r²SCAN predicts that monoclinic YLu3O8 (Cm) has a V/N of 12.3 Å³ per atom. HSEsol predicts that tetragonal CoPt8 (I4/mmm) has a V/N of 14.6 Å³ per atom. PET-OMat-S (machine-learned potential) predicts that orthorhombic Sn3HfO8 (Immm) has a V/N of 12.7 Å³ per atom. SOGGA gives ZnCo2Ga (Fm-3m) a V/N of 11.2 Å³ per atom.